{"compound": "Cs2OsO2F4", "space_group": "C2/m", "method": "SevenNet-l3i5 (machine-learned potential)", "GH [GPa]": 7.59, "VRH Young's modulus [GPa]": 19.74, "maximum phonon frequency at Γ (simulation cell) [cm⁻¹]": 894.5, "Poisson's ratio (Voigt–Reuss–Hill average)": 0.301, "longitudinal wave velocity of the polycrystalline aggregate [km s⁻¹]": 2.265, "transverse sound velocity vt of the polycrystalline aggregate [km s⁻¹]": 1.209}
{"compound": "PdCuZn₂", "space_group": "P4/mmm", "method": "PET-OMAD-S (machine-learned potential)", "remark": "doubtful: it relaxed to a cell whose proportions differ from the given one's by over 8%", "GH [GPa]": 29.28, "VRH Young's modulus [GPa]": 81.98, "C11 [GPa]": 156.7, "C12 [GPa]": 126.9, "C13 [GPa]": 136.6, "C33 [GPa]": 134.9}
{"compound": "ScNiZn₄", "space_group": "P6̄m2", "method": "MACE-MPA-0 (machine-learned potential)", "GH [GPa]": 59.26, "VRH Young's modulus [GPa]": 149.1, "C11 [GPa]": 181.6, "C12 [GPa]": 68.59, "C13 [GPa]": 57.35, "C33 [GPa]": 195.6}
{"compound": "ordered Mg₀.₂₅Hg₀.₂₅Zn₀.₅O", "space_group": "P3m1", "method": "DFT-PBEsol", "GH [GPa]": 21.88, "VRH Young's modulus [GPa]": 61.90, "C11 [GPa]": 153.1, "C12 [GPa]": 95.69, "C13 [GPa]": 96.61, "C33 [GPa]": 213.2}
{"compound": "ordered Al₀.₅In₀.₅N", "space_group": "Pmn2₁", "method": "DFT-PBEsol", "GH [GPa]": 80.57, "VRH Young's modulus [GPa]": 207.5, "Poisson's ratio (Voigt–Reuss–Hill average)": 0.288, "Vickers hardness predicted by an empirical model [GPa]": 12.17, "longitudinal wave velocity of the polycrystalline aggregate [km s⁻¹]": 6.988}
{"compound": "ordered CdS₀.₄Se₀.₄Te₀.₂", "space_group": "R3m", "method": "Stillinger-Weber (force field)", "GH [GPa]": 30.53, "VRH Young's modulus [GPa]": 76.86, "C11 [GPa]": 93.65, "C12 [GPa]": 33.26, "C13 [GPa]": 30.48, "C33 [GPa]": 102.4}
{"compound": "Cu₂CoIrS₄", "space_group": "Pm", "method": "PET-OMat-S (machine-learned potential)", "GH [GPa]": 31.98, "VRH Young's modulus [GPa]": 86.85, "maximum phonon frequency at Γ (simulation cell) [cm⁻¹]": 422.9, "mixing enthalpy with respect to P21/m CuIrS₂ and P21/m CuCoS₂ [meV/atom]": 11.35, "Poisson's ratio (Voigt–Reuss–Hill average)": 0.358, "longitudinal wave velocity of the polycrystalline aggregate [km s⁻¹]": 4.895}
{"compound": "Zn₂NiSi", "space_group": "P6₃/mmc", "method": "MACE-MPA-0 (machine-learned potential)", "GH [GPa]": 51.63, "VRH Young's modulus [GPa]": 137.0, "C11 [GPa]": 223.6, "C12 [GPa]": 124.6, "C13 [GPa]": 74.06, "C33 [GPa]": 203.1}
{"compound": "HfPtO₄", "space_group": "I4₁md", "method": "SevenNet-l3i5 (machine-learned potential)", "GH [GPa]": 68.77, "VRH Young's modulus [GPa]": 186.7, "C11 [GPa]": 409.9, "C12 [GPa]": 32.19, "C13 [GPa]": 186.9, "C33 [GPa]": 362.8}
{"compound": "Ni3CuPt2", "space_group": "C2/m", "method": "EAM (force field)", "GH [GPa]": 61.13, "VRH Young's modulus [GPa]": 166.1, "maximum phonon frequency at Γ (simulation cell) [cm⁻¹]": 278.1, "mixing enthalpy with respect to R3̄m NiPt and R3̄m NiCu [meV/atom]": -48.28, "Poisson's ratio (Voigt–Reuss–Hill average)": 0.359, "longitudinal wave velocity of the polycrystalline aggregate [km s⁻¹]": 4.354}
{"compound": "Ga4BSb5", "space_group": "I-4", "method": "PET-MAD-S 1.6 (machine-learned potential)", "GH [GPa]": 38.25, "VRH Young's modulus [GPa]": 93.85, "C11 [GPa]": 99.82, "C12 [GPa]": 31.51, "C13 [GPa]": 39.56, "C33 [GPa]": 94.17}
{"compound": "SrLiSF", "space_group": "P4/nmm", "method": "DFT-PBEsol", "GH [GPa]": 34.26, "VRH Young's modulus [GPa]": 84.95, "C11 [GPa]": 116.8, "C12 [GPa]": 19.57, "C13 [GPa]": 35.89}
{"compound": "MgGaBi", "space_group": "F-43m", "method": "DFT-PBEsol", "GH [GPa]": 8.38, "VRH Young's modulus [GPa]": 23.54, "C11 [GPa]": 72.90, "C12 [GPa]": 25.52, "C44 [GPa]": 3.43}
{"compound": "ordered W₀.₅Mo₀.₅Ge₀.₅Si₁.₅", "space_group": "Amm2", "method": "PET-MAD-S 1.6 (machine-learned potential)", "GH [GPa]": 162.3, "VRH Young's modulus [GPa]": 379.6, "Poisson's ratio (Voigt–Reuss–Hill average)": 0.169, "longitudinal wave velocity of the polycrystalline aggregate [km s⁻¹]": 6.801, "transverse sound velocity vt of the polycrystalline aggregate [km s⁻¹]": 4.292, "Debye temperature from elastic wave velocities [K]": 587.4}
{"compound": "Cu₂SiS₃", "space_group": "Imm2", "method": "PBEsol+D3", "GH [GPa]": 36.76, "VRH Young's modulus [GPa]": 98.26, "Poisson's ratio (Voigt–Reuss–Hill average)": 0.336, "longitudinal wave velocity of the polycrystalline aggregate [km s⁻¹]": 6.018, "transverse sound velocity vt of the polycrystalline aggregate [km s⁻¹]": 2.989}
{"compound": "ScHOSe", "space_group": "P21/m", "method": "MACE-MPA-0 (machine-learned potential)", "GH [GPa]": 31.97, "VRH Young's modulus [GPa]": 82.89, "Poisson's ratio (Voigt–Reuss–Hill average)": 0.296, "longitudinal wave velocity of the polycrystalline aggregate [km s⁻¹]": 5.238, "transverse sound velocity vt of the polycrystalline aggregate [km s⁻¹]": 2.818, "Debye temperature from elastic wave velocities [K]": 383.9}